reduced-density amorphous InGaZnO4 (ρ = 5.53 g cm⁻³), O atom (bonded to 1 In, 1 Ga and 2 Zn; 3.70 Å from the defect) at interstitial H (charge -1; as H on metal; nearest metals Ga at 1.6 Å, Zn at 1.7 Å, Ga at 3.1 Å, Ga at 3.1 Å and Ga at 3.1 Å) by r2SCAN (remark: not checked against measurements; a learned potential made the glass; usually not the lowest form at this charge; without the cell's charged background, about 0.2 eV higher per unit of positive charge; with the core hole its sign may differ) → initial-state O 1s binding-energy shift (relative to its element's mean in the defect-free film) 0.07 eV, initial-state O 1s binding-energy shift (relative to the same atom without the defect) 0.06 eV